Task: estimate the HSE06 on r²SCAN geometries result for hexagonal germanium nitride (P6_3/m) (β-Si3N4 prototype, stretched along [0001] with all other strains free to relax) (remark: on a coarse k-mesh that may miss the band edges).
Answer: bandgap at the r2SCAN peak stress 1.12 eV

Q: What does r2SCAN give for cubic aluminum arsenide (F-43m) ((110) biaxial tension, equal in-plane strains, zero out-of-plane normal stress) (remark: on a coarse k-mesh that may miss the band edges)?
A: The bandgap at the r2SCAN peak stress is 0.16 eV.

Task: estimate the r2SCAN result for cleavage on the (001) plane of BaTiO3 (P4mm) (tetragonal perovskite structure, cut between atomic planes 1.97 Å apart, with O outermost on one side and Ba on the other) (remark: in r2SCAN the structure is unstable, or nearly so, even before it's strained; on a k-mesh that may miss the band edges).
Answer: calculated energy gap E_g with the separation across the cleavage plane rigidly increased by 1.4 Å 0.12 eV, calculated energy gap E_g with the separation across the cleavage plane rigidly increased by 1.9 Å 0.00 eV, calculated energy gap E_g with the separation across the cleavage plane rigidly increased by 2.6 Å 0.00 eV and calculated energy gap E_g with the separation across the cleavage plane rigidly increased by 3.6 Å 0.00 eV

Task: estimate the HSE06 on r²SCAN geometries result for cubic ceria (Fm-3m) (CaF2-type, under uniaxial tensile stress along [100]) (remark: past the first instability in r2SCAN; on a coarse k-mesh that may miss the band edges).
Answer: bandgap at the r2SCAN peak stress 0.44 eV